Calculated properties

With DFT-PBEsol, we obtain for orthorhombic Al2In2N3Sb (space group No. 25) (remark: without LO-TO splitting) a highest zone-center phonon frequency of 703 cm⁻¹. Calculations on Ca3SrTaNbO9 (space group P3m1) with DFT-PBEsol (remark: doubtful) yield a hole mass (harmonic mean over directions) of 1.873 m_e. Calculations on monoclinic GaAl3GeSb2Te (space group No. 8) with DFT-r2SCAN yield a volume of 28.1 Å³ per atom. With DFT-r2SCAN, we obtain for monoclinic Al2In3AsN2P2 (space group No. 8) a density of 4.864 g/cm³, a mean distance to the nearest neighbour of 2.162 Å, a lattice constant a of 19.80 Å, a lattice constant b of 3.749 Å, a lattice constant c of 5.350 Å and a β of the conventional cell of 104.4 °. Calculations on rhombohedral V5TaC3 (space group No. 146) with MS0 yield a density of states within about 0.2 eV of the Fermi level of 0.400 states/eV per atom. Calculations on tetragonal Ge5C3 (space group No. 121) with GFN1-xTB (tight binding) yield a bulk modulus of 122 GPa. With v2-sregTM, we obtain for hexagonal Ca2NI (space group No. 194) (0.5 GPa) a calculated band gap of 2.44 eV. With optB88-vdW, we obtain for orthorhombic PdNiVTi5 (space group No. 25) (ε_biax = +4.5% in the (100) plane) a density of states within about 0.2 eV of the Fermi level of 1.293 states/eV per atom, an energy relative to the unstrained cell of 44.42 meV/atom and a mean in-plane stress, positive in tension of 9.220 GPa. With DFT-PBEsol, we obtain for orthorhombic KSe (space group No. 71) a formation energy of -0.89 eV per atom. With DFT (LDA), we obtain for orthorhombic SnGe8Pb3 (space group No. 25) (1 GPa) a volume of 27.1 Å³ per atom. With DFT-PBEsol, we obtain for hexagonal BeRbAs (space group No. 187) (remark: without LO-TO splitting) a highest zone-center phonon frequency of 531 cm⁻¹. With DFT-r2SCAN, we obtain for rhombohedral Zn2IrSr (space group No. 160) a resistivity from phonons at 300 K (in the basal plane) of 25.45 μΩ cm, a resistivity from phonons at 300 K (along c) of 81.79 μΩ cm, an electron-phonon coupling constant λ of 0.504 and an electrons' mean free path at 300 K of 6.588 nm. Calculations on Al7N3Sb4 (space group R3) with DFT-PBEsol yield a volume of 18.4 Å³ per atom. With DFT-HSE06, we obtain for trigonal VSTe (space group No. 156) a calculated band gap of 0.00 eV. With DFT-PBEsol, we obtain for rhombohedral ordered Ga0.2Al0.8P (space group No. 160) a lowest optical phonon at the zone centre (negative if imaginary) of 63.13 cm⁻¹, a mean electronic relative permittivity of 8.746, a mean lattice thermal conductivity at 300 K of 43.10 W/(m K), a lattice thermal conductivity across the c axis at 300 K of 51.65 W/(m K), a mean lattice thermal conductivity at 300 K with a single isotope of each element of 43.68 W/(m K) and a long-wavelength refractive index (mean over directions) of 2.957. Calculations on rhombohedral Sc3LuO6 (space group No. 148) with PET-OMat-S (machine-learned potential) yield a lowest optical phonon at the zone centre (negative if imaginary) of 114.9 cm⁻¹, a mean lattice thermal conductivity at 300 K of 6.768 W/(m K), a lattice thermal conductivity across the c axis at 300 K of 7.653 W/(m K), a lattice thermal conductivity along the c axis at 300 K of 4.998 W/(m K) and a mean lattice thermal conductivity at 300 K with a single isotope of each element of 6.770 W/(m K). Calculations on tetragonal Fe2YGeSi (space group No. 107) with mBEEF (remark: doubtful: it relaxed to a cell whose proportions differ from the given one's by over 8%) yield a calculated band gap of 0.00 eV. Calculations on cubic Ba4PoTe3 (space group No. 221) (ε_biax = +0.8% in the (001) plane) with DFT-r2SCAN yield a static dielectric constant of 12.0. Calculations on tetragonal PtCu (space group No. 129) with DFT-PBEsol yield a density of states within about 0.2 eV of the Fermi level of 0.824 states/eV per atom and a mean Fermi velocity of 4.242 10⁵ m/s. Calculations on CdZn2SeTe2 (space group P2) (-1.2% uniaxial strain along [010]) with DD-PBE0 yield a calculated smallest direct gap of 0.788 eV. With DFT (LDA), we obtain for Be5Co (space group F-43m) a formation energy of -0.21 eV per atom. With r2SCAN+rVV10, we obtain for rhombohedral In4ZnP4Se (space group No. 160) a calculated band gap of 1.00 eV. Calculations on monoclinic ordered Ge0.125Si0.875 (space group No. 8) with DFT-HSE06 (remark: without LO-TO splitting) yield a highest zone-center phonon frequency of 519 cm⁻¹. Calculations on monoclinic ordered Sn0.5Ge0.5Se2 (space group No. 12) (ε_biax = -0.75% in the (100) plane) with r2SCAN+D3(BJ) yield a lattice constant a of 13.93 Å, a lattice constant b of 3.689 Å, a lattice constant c of 6.394 Å, a density of 5.755 g/cm³, a mean distance to the nearest neighbour of 2.588 Å and a shortest distance from Se to its first shell of neighbours of 2.558 Å.